DFT results

Q: What does r²SCAN+rVV10 give for the reaction Al* + 3 F* + N2H4(g) → Al vacancy + AlF3(N2H4)(g) at a top Al atom (originally bonded to 5 F) on α-AlF3(01-12) (CN = 5 site) (1.92 nm² supercell) (remark: not checked against measurements)?
A: The overall reaction energy per atom removed is 3.77 eV.

Q: What does r²SCAN+rVV10 give for the reaction Al* + 3 F* + 2 Ga(NMe2)3(g) → Al vacancy + AlF(NMe2)2(g) + 2 GaF(NMe2)2(g) at a top Al atom (originally bonded to 3 F and 3 O) on fluorinated α-Al2O3(0001), with 10.2 F per nm² (in a rebuilt form of the surface, 1.37 nm² cell) (remark: this method missed its lab check on which materials etch; the starting site has a lower form; the surface has many rebuilt forms, and lower ones may exist)?
A: The overall reaction energy per atom removed is 5.27 eV.